Formula & Symmetry & Case & Method & Remark & Result & measured \\
\hline
GaFeU & P-62m & - & r²SCAN & - & magnetic moment 0.2 μ_B/atom & - \\
SnMgTl2Se4 & I-42m & - & HSE & - & calculated minimum vertical gap between the valence and conduction bands 1.07 eV & - \\
Ni7O8 & Fm-3m & - & r²SCAN+U & - & mass density 6.27 g/cm^3; decomposition energy (negative if stable) -15 meV/atom & - \\
CuLuS2 & Pnma & gap: HSE06, wavelength: 589, thickness: 500 & r²SCAN+rVV10 with independent particles and HSE06's gap, at long wavelengths & - & independent-particle refractive index in the long-wavelength limit 2.62; long-wavelength birefringence in the independent-particle approximation 0.118 & - \\
NaCuMn2O6 & P63/mcm & pair: Cu Mn & PET-OMATPES scaled to r²SCAN+rVV10, in a cluster expansion on structures that the potential relaxed and DFT didn't & - & order–disorder T_c (MLIP cluster expansion, rescaled to DFT) 700 K; complete disordering temperature (MLIP-based cluster expansion, scaled to DFT) 2240 K; degree of antisite disorder at T = 1000 K from an ML-potential cluster expansion rescaled to DFT 51.6 %; ordering energy from an MLIP-based cluster expansion, scaled to DFT 29 meV/atom & - \\
RhLaSi & P4/nmm & - & r²SCAN+rVV10 & - & formation energy per atom -1.0 eV/atom & - \\
BiCsF6 & R-3 & - & GGA-PBE & - & calculated minimum vertical gap between the valence and conduction bands 3.02 eV & - \\
La2InGe2 & P4/mbm & - & GGA-PBEsol & - & mass density 7.05 g/cm^3; density of states at the Fermi level 0.54 per eV per atom & - \\
VNbRb2Br6 & P-3m1 & - & r²SCAN+U+rVV10 & - & calculated minimum vertical gap between the valence and conduction bands 1.75 eV & - \\
α-Ca2SiO4 & P-3m1 & - & r²SCAN & - & r2SCAN electronic dielectric constant 3.11 & - \\
SnLi5 & F-43m & - & r²SCAN & - & formation energy per atom -0.2 eV/atom & - \\
Ga2CrS2Cl2 & Cm & - & r²SCAN & - & calculated minimum vertical gap between the valence and conduction bands 1.22 eV & - \\
GdSi2 & Fd-3m & - & r²SCAN & - & calculated band gap E_g 0.0 eV & GdSi2 (phase not stated): band gap 0 eV (metallic, no gap) \\
NbLiK2O4 & Cmc2_1 & - & r²SCAN & - & formation energy per atom -2.4 eV/atom & - \\
RbMnCoH6 & Imma & - & r²SCAN & - & formation energy per atom -0.1 eV/atom & - \\
Rb2Ba4S5 & P-3m1 & no spin & r²SCAN & - & average volume per atom 34 Å^3/atom & - \\
Mn2PbO4 & C222_1 & - & r²SCAN+U+rVV10 & - & mass density 7.40 g/cm^3; decomposition energy (negative if stable) 63 meV/atom & - \\
Zr2Br3Cl & P-6m2 & - & HSE & - & calculated minimum vertical gap between the valence and conduction bands 1.77 eV & - \\
YKSe2 & Fd-3m & - & r²SCAN & - & formation energy per atom -2.0 eV/atom & - \\
Al2CuNi3 & P-3m1 & - & r²SCAN & - & average volume per atom 11 Å^3/atom & - \\
NiK2Br2Cl2 & I4/mmm & - & r²SCAN+rVV10 & - & magnetic moment 0.0 μ_B/atom & - \\
Au4BrCl3 & Pmm2 & - & DD-r²SCANH with spin-orbit coupling & - & DD-r2SCANH minimum direct gap minus fundamental gap 0.07 eV & - \\
MoFe3O6 & R3 & - & r²SCAN & the magnetic order is undecided & magnetic moment 0.2 μ_B/atom & - \\
Cs2KVF6 & Fm-3m & - & r²SCAN & - & formation energy per atom -3.2 eV/atom & - \\
PaInF6 & R-3 & - & r²SCAN & - & mass density 5.54 g/cm^3; decomposition energy (negative if stable) 70 meV/atom; cohesion energy 5.23 eV/atom & - \\
SrRbBrCl2 & P4/mbm & - & r²SCAN+rVV10 & - & mass density 3.11 g/cm^3; decomposition energy (negative if stable) 55 meV/atom; cohesion energy 3.88 eV/atom & - \\
Bi5MgLa3 & P6_3/mcm & - & r²SCAN+rVV10 & - & average volume per atom 30 Å^3/atom & - \\
wurtzite-derived Mg2SbN3 & Cmc2_1 & - & r²SCAN & - & calculated minimum vertical gap between the valence and conduction bands 1.98 eV & - \\
Cr2TlF5 & Immm & - & r²SCAN+U & - & mass density 4.82 g/cm^3; decomposition energy (negative if stable) 102 meV/atom & - \\
CeSrN2 & Pmmn & - & HSE & - & calculated minimum vertical gap between the valence and conduction bands 2.34 eV & - \\
PbMn4Sb3 & P-6m2 & - & r²SCAN with spin-orbit coupling, self-consistent & - & self-consistent r2SCAN magnetocrystalline anisotropy constant K 2.13 MJ/m³; magnetocrystalline anisotropy energy (MAE) per magnetic atom from self-consistent r²SCAN calculations 0.587 meV & - \\
Au4I3Cl & Pmm2 & - & HSE & - & calculated band gap E_g 2.0 eV & - \\